DD-PBE0 on HSE06 geometries run on HfZrO4 (space group Pc), N on O's site next to W on Hf's site, polar orthorhombic phase, Hf and Zr in alternate (001) planes, charge -1, spin 1, on the O site with 2 Hf and 2 Zr at a mean 2.19 Å, about C1 symmetry, nucleus: Hf with 7 O at 2.05 to 2.27 Å, 3.53 Å from the atom with the most spin (remark: hardly checked against measurements for such a metal; the isotropic part lacks core polarization) finished: isotropic ¹⁷⁷Hf hyperfine coupling a = 4.83 MHz, axial ¹⁷⁷Hf hyperfine coupling b (A∥ = a + 2b) = 0.30 MHz
B2GP-PLYP-D3(BJ)//ωB97X-D3(BJ) run on gas-phase ion-pair formation e⁻ + Mo(NtBu)2(NMe2)2 → Mo(NtBu)2(NMe2)⁻ + NMe2⁺ (rearranged) + e⁻ (remark: not checked against measurements) finished: thermochemical threshold energy at 0 K = 8.14 eV
r2SCAN-D4//ωB97X-D3(BJ) run on gas-phase dissociative ionization e⁻ + Mg(EtCp)(NH2) → Mg(EtCp) + NH2⁺ + 2 e⁻ (remark: not checked against measurements) finished: thermochemical threshold energy at 0 K = 14.43 eV
binary-encounter-Bethe (BEB) theory on G0W0 levels//ωB97X-D3(BJ) run on gaseous Ru(C2Me2)(CO)3, name: (2-butyne)tricarbonylruthenium (remark: not checked against measurements) finished: electron-impact ionization rate coefficient (Maxwellian electrons, kT = 2 eV) = 8.8e-16 m³/s, electron-impact ionization rate coefficient (Maxwellian electrons, kT = 3 eV) = 6e-15 m³/s, electron-impact ionization rate coefficient (Maxwellian electrons, kT = 5 eV) = 3.5e-14 m³/s, electron-impact ionization rate coefficient (Maxwellian electrons, kT = 10 eV) = 1.7e-13 m³/s
rev-vdW-DF2 run on α-Al₂O₃(0001) (hydroxylated, bridging OH: 15.3 nm⁻²), band of the symmetric Hf-O stretch of O bonded to two Al and Hf (mixed with the skeletal bend at Al bonded to six O; bend of OH bonded to two Al and Hf; one mode per cell) at the reacting site before the step O-H* + (O)2HfCl2* → (O)3HfCl* + HCl (earlier: HfCl4 binds at O-H and loses Cl as HCl, then the grafted group loses Cl as HCl to another O-H), computational cell 1.4 nm² in area finished: mean length of the stretching bonds = 1.909 Å
GGA-PBEsol run on adsorbate-free Ru(0001), band of the C-H stretch of CH bonded to two C and Ru (4 modes per cell) at the reacting site before the step C5H5* → C5H4* + H* (earlier: Cp is adsorbed alone), computational cell 1.0 nm² in area finished: mean length of the stretching bonds = 1.095 Å
r2SCAN+rVV10 run on surface-hydroxylated anatase TiO₂(001) (4.7 OH_t/nm²), surface O atom (bonded to H and Ti, and to Hf of the adsorbate; 0.3 Å above the adsorbate-free surface's top heavy atom) beside intact adsorbed HfF4, 0.78 nm⁻² coverage (remark: the real surface's full reconstruction is left out) finished: bond length O-H = 0.96 Å, bond length O-Ti = 1.99 Å, bond length O-Hf (to the adsorbate) = 2.16 Å
HSE06 on r2SCAN+rVV10 geometries run on polar orthorhombic (Pca21) HfO₂ with La on 6.25% of the cation sites and compensating vacancies on 1.56% of the O sites, (111) film with εxx = εyy = +2% in the film plane, one Hf₃₀La₂O₆₃ SQS supercell, all polar units switched together via the tetragonal phase (remark: not checked against measurements; the tetragonal structure is distorted) finished: switching barrier = 55.0 meV per formula unit
DD-PBE0 on HSE06 geometries run on 4H-SiC (space group P63mc), B on Si's site next to Mg on Si's site, 4H polytype, charge -1, spin 1, on the quasi-cubic site of Si and the quasi-cubic site of Si, about C1 symmetry (remark: the ground state is unsure) finished: net spin on all the B atoms = 0.00 electrons, net spin on all the C atoms = 1.80 electrons, net spin on all the Mg atoms = 0.11 electrons, net spin on all the Si atoms = 0.09 electrons
transition-state theory on HSE06-D3(BJ)//r2SCAN+rVV10 with a ωB97M-V cluster correction run on Ge(001)-(2×1) with all other surface sites capped by H, reaction F* + H* → HF(g) (recombinative desorption) at facing atoms of two dimer rows (Ge-F and Ge-H), slab model with a 2.56 nm² lateral cell (remark: r2SCAN+rVV10 missed its lab check on barriers; a state with two lone dangling bonds may have a lower, spin-polarized form) finished: log10 of the rate constant of crossing the barrier in s⁻¹ (300 °C) = -7.6, log10 of the rate constant of crossing the barrier in s⁻¹ (400 °C) = -4.5, log10 of the rate constant of crossing the barrier in s⁻¹ (500 °C) = -2.1
transition-state theory with Eckart tunneling on ωB97M-V//ωB97X-D3(BJ) run on Cu(dmap)2 + CH₃ → Cu(CH₃N(CH₃)CH₂C(CH₃)O)(dmap) + CH₄ (gas-phase abstraction), dmap: 1-dimethylamino-2-propoxide (remark: not checked against measurements; spin-contaminated) finished: log10 of the reaction probability per collision (100 °C, high-pressure limit) = -7.2, log10 of the reaction probability per collision (200 °C, high-pressure limit) = -6.6, log10 of the reaction probability per collision (300 °C, high-pressure limit) = -6.2, log10 of the reaction probability per collision (400 °C, high-pressure limit) = -5.8
PBEsol ΔSCF on r2SCAN+rVV10 geometries run on adsorbate-free Cu(111), C atom (bonded to 3 H and O) of intact adsorbed OCH3, 1.14 nm⁻² coverage finished: core-level C 1s binding energy (from the Fermi level, calibrated to one measured line) = 285.73 eV